gaseous Rh(acac)(chd) (name: (acetylacetonato)(1,3-cyclohexadiene)rhodium) was studied in ωB97M-V//ωB97X-D3(BJ), where its Rh 4d component of the MO hosting the attached electron after geometry relaxation of the anion equals 45 %, its C 2p component of the MO hosting the attached electron after geometry relaxation of the anion equals 43 %, its excess-electron orbital weight outside the occupied free-atom shells (relaxed anion) equals 4 % and its rms radius of the anion orbital holding the extra electron after geometry relaxation equals 2.0 Å.
Within ωB97M-V//ωB97X-D3(BJ), gaseous Rh(hfac)(C2H4) (name: (ethylene)(hexafluoroacetylacetonato)rhodium) is found to have a Rh 4d component of the MO hosting the attached electron after geometry relaxation of the anion of 86 %, a Rh 5s component of the MO hosting the attached electron after geometry relaxation of the anion of 9 % and an rms radius of the anion orbital holding the extra electron after geometry relaxation of 1.2 Å.
gaseous RhF(OH) (name: fluoro(hydroxo)rhodium) was studied in ωB97M-V//ωB97X-D3(BJ), where its Rh 4d component of the MO hosting the attached electron after geometry relaxation of the anion equals 53 %, its Rh 5s component of the MO hosting the attached electron after geometry relaxation of the anion equals 38 %, its O 2p component of the MO hosting the attached electron after geometry relaxation of the anion equals 4 % and its rms radius of the anion orbital holding the extra electron after geometry relaxation equals 1.5 Å.
gaseous RhCp(CO) (name: carbonyl(cyclopentadienyl)rhodium) was studied in ωB97M-V//ωB97X-D3(BJ), where its Rh 4d component of the MO hosting the attached electron after geometry relaxation of the anion equals 63 %, its C 2p component of the MO hosting the attached electron after geometry relaxation of the anion equals 31 %, its O 2p component of the MO hosting the attached electron after geometry relaxation of the anion equals 4 % and its rms radius of the anion orbital holding the extra electron after geometry relaxation equals 1.8 Å.
Within ωB97M-V//ωB97X-D3(BJ), gaseous Rh(OH)2 (name: dihydroxorhodium) is found to have a Rh 4d component of the MO hosting the attached electron after geometry relaxation of the anion of 61 %, a Rh 5s component of the MO hosting the attached electron after geometry relaxation of the anion of 32 %, an O 2p component of the MO hosting the attached electron after geometry relaxation of the anion of 5 % and an rms radius of the anion orbital holding the extra electron after geometry relaxation of 1.4 Å.
gaseous RhF5 (name: rhodium pentafluoride) was studied in ωB97M-V//ωB97X-D3(BJ), where its Rh 4d component of the MO hosting the attached electron after geometry relaxation of the anion equals 59 %, its F 2p component of the MO hosting the attached electron after geometry relaxation of the anion equals 40 % and its rms radius of the anion orbital holding the extra electron after geometry relaxation equals 1.4 Å.
gaseous RhI(CO)2 (name: dicarbonyliodorhodium) was studied in ωB97M-V//ωB97X-D3(BJ), where its Rh 4d component of the MO hosting the attached electron after geometry relaxation of the anion equals 44 %, its C 2s component of the MO hosting the attached electron after geometry relaxation of the anion equals 16 %, its C 2p component of the MO hosting the attached electron after geometry relaxation of the anion equals 15 %, its I 5p component of the MO hosting the attached electron after geometry relaxation of the anion equals 12 %, its O 2p component of the MO hosting the attached electron after geometry relaxation of the anion equals 6 % and its excess-electron orbital weight outside the occupied free-atom shells (relaxed anion) equals 7 %.
gaseous RhFCl (name: chlorofluororhodium) was studied in ωB97M-V//ωB97X-D3(BJ), where its Rh 4d component of the MO hosting the attached electron after geometry relaxation of the anion equals 58 %, its Rh 5s component of the MO hosting the attached electron after geometry relaxation of the anion equals 31 %, its F 2p component of the MO hosting the attached electron after geometry relaxation of the anion equals 5 %, its Cl 3p component of the MO hosting the attached electron after geometry relaxation of the anion equals 4 % and its rms radius of the anion orbital holding the extra electron after geometry relaxation equals 1.5 Å.
Within ωB97M-V//ωB97X-D3(BJ), gaseous RhS2 (name: rhodium disulfide) (remark: a ground state's spin is unsure; spin-contaminated; lacks the spin-orbit correction) is found to have a Rh 4d component of the MO hosting the attached electron after geometry relaxation of the anion of 42 %, a S 3p component of the MO hosting the attached electron after geometry relaxation of the anion of 36 %, a Rh 5s component of the MO hosting the attached electron after geometry relaxation of the anion of 20 % and an rms radius of the anion orbital holding the extra electron after geometry relaxation of 1.9 Å.
Within ωB97M-V//ωB97X-D3(BJ), gaseous RhOBr2 (name: dibromooxorhodium) is found to have a Rh 4d component of the MO hosting the attached electron after geometry relaxation of the anion of 45 %, a Br 4p component of the MO hosting the attached electron after geometry relaxation of the anion of 32 %, an O 2p component of the MO hosting the attached electron after geometry relaxation of the anion of 22 % and an rms radius of the anion orbital holding the extra electron after geometry relaxation of 1.9 Å.
gaseous Rh(EtCp)(C2H4) (name: (ethylcyclopentadienyl)(ethylene)rhodium) was studied in ωB97M-V//ωB97X-D3(BJ), where its Rh 4d component of the MO hosting the attached electron after geometry relaxation of the anion equals 57 %, its C 2p component of the MO hosting the attached electron after geometry relaxation of the anion equals 33 %, its Rh 5s component of the MO hosting the attached electron after geometry relaxation of the anion equals 6 % and its rms radius of the anion orbital holding the extra electron after geometry relaxation equals 1.8 Å.
Within ωB97M-V//ωB97X-D3(BJ), gaseous Rh(EtCp)(C2H4)2 (name: (ethylcyclopentadienyl)bis(ethylene)rhodium) (remark: the ion is at best metastable) is found to have a Rh 4d component of the MO hosting the attached electron after geometry relaxation of the anion of 47 %, a C 2p component of the MO hosting the attached electron after geometry relaxation of the anion of 46 % and an rms radius of the anion orbital holding the extra electron after geometry relaxation of 2.1 Å.